Computed values

bixbyite yttrium oxide, Hf-for-Y substitution adjacent to a N-for-O substitution (Hf_Y–N_O), charge -1, spin 1/2, on the Y site with 6 O at a mean 2.28 Å, about C1 symmetry, nucleus: Y with 6 O at 2.25 to 2.38 Å, 3.8 Å from the atom with the most spin; HSE (remark: hardly checked against measurements for such a metal; the orbital term is left out, and may be large; the isotropic part lacks core polarization); principal ⁸⁹Y hyperfine value (smallest in size): -19.0 MHz; principal ⁸⁹Y hyperfine value (middle in size): -20.0 MHz; principal ⁸⁹Y hyperfine value (largest in size): -27.3 MHz